formula	space group	system	theory	remark	result
HfN$_4$Y$_5$	No. 12	-	DFT-r2SCAN	-	G-modulus 77 GPa; Young modulus 189 GPa
Fe$_2$Pd$_5$	No. 15	-	DFT-r2SCAN	-	ρ 10.61 g/cc; ΔE vs. competing phases 32 meV atom⁻¹; E$_{coh}$ per atom 4.39 eV/atom; density of states at the Fermi level 0.62 per eV per atom
Sc3AsS	Pnma	-	DFT-r2SCAN	-	ρ 4.19 g/cc; ΔE vs. competing phases 31 meV atom⁻¹; E$_{coh}$ per atom 5.05 eV/atom; density of states at the Fermi level 0.62 per eV per atom
Sc2GeS	R-3m	neutral S vacancy	r2SCAN+rVV10	-	total magnetic moment difference (cell with one vacancy minus perfect cell) 0.00 μ_B
cubic O$_3$SrTi	-	-	r2SCAN+rVV10, for its lowest face	-	surface energy 1.41 J m-2; ionization potential of the surface 4.23 eV
BiInSn$_4$	No. 12	-	DFT-r2SCAN	-	magnetization M 0.00 Bohr magnetons per atom
cubic SrZrO3	Pm-3m	-	DFT-r2SCAN	-	magnetization M 0.00 Bohr magnetons per atom
O$_8$SnZr$_3$	No. 1	-	G₀W₀@r2SCAN	-	calculated E$_g$^QP (G₀W₀) 5.50 eV
Fe$_5$Ge$_2$	No. 166	-	DFT-r2SCAN	-	bulk modulus B 150 GPa
CaGeNi	No. 129	-	revTPSS	-	E$_{form}$ -0.56 eV/atom
In$_2$Mg$_2$S$_5$	No. 164	-	r2SCAN+rVV10	-	energy cost of exfoliation per unit area (ΔE$_{exf}$) 16.2 meV/Å^2; exfoliation energy E$_{exf}$ (dispersion term omitted) 3 meV/Å^2
CdCu$_2$S$_2$Se$_2$Sn	No. 5	-	DFT-r2SCAN	-	ρ 5.29 g/cc; ΔE vs. competing phases 17 meV atom⁻¹; E$_{coh}$ per atom 3.36 eV/atom
C$_4$Nb$_3$Ta$_2$	No. 12	-	DFT-PBEsol	-	bulk modulus B 269 GPa
NO$_{32}$P$_7$Sb$_8$	No. 8	-	an optimally tuned hybrid (PBE-based)	-	tuned amount of Fock exchange in the short range 24.5 %; quadratic spread of the Wannier function used to tune the functional 0.99 Å²
Li$_4$O$_5$W	No. 79	-	DFT-HSE06	-	magnetization M 0.00 Bohr magnetons per atom
FeGa$_5$U	No. 123	(100) facet	DFT-r2SCAN	-	surface energy per unit area 1.57 J m-2
HfNi$_2$Si	No. 62	(101) facet	DFT-r2SCAN	on (101), with the saddle 0.81 eV below the gas	r²SCAN barrier height E$_b$ for dissociative chemisorption of gaseous H$_2$S 0.00 eV
In$_{16}$ReTi$_{47}$	No. 8	-	DFT-r2SCAN	-	bulk modulus B 103 GPa
As4Se3S3	Pmc21	-	G₀W₀@r2SCAN (with r2SCAN's spin-orbit coupling added)	-	calculated smallest direct gap from G0W0 with spin-orbit coupling 1.38 eV; calculated E$_g$,dir − E$_g$ (G0W0+SOC) 0.12 eV
AgCuSiTe$_4$Zn	No. 82	-	HSE06+D3	-	mean atomic volume 27.0 Å³/atom
CoTe$_2$Th$_3$	No. 12	(131) facet, no spin	DFT-r2SCAN	-	surface energy per unit area 0.79 J m-2
CrCuO$_6$Te	No. 7	-	r2SCAN+U	-	G-modulus 87 GPa; Young modulus 227 GPa
NaCd3O4	Cmmm	-	DFT-r2SCAN	-	elongation of the Wulff polyhedron 1; Wulff shape flatness 1.09; mean surface energy of the equilibrium morphology 0.639 J m-2; energy of formation for a particle 5 nanometres in size -1.119 eV/atom; sphericity (Wulff construction) 0.81
Nb3SeI3Br4	P3m1	pH: 7	a Pourbaix diagram	-	ΔG$_{pbx}$ (pH 7, 1.23 V) 2.32 eV/atom; fraction of non-O, non-H atoms dissolved or released as gas at pH 7 and 1.23 V 73 %; V(O-containing solid products)/V(parent) at pH 7, E = 1.23 V 0.4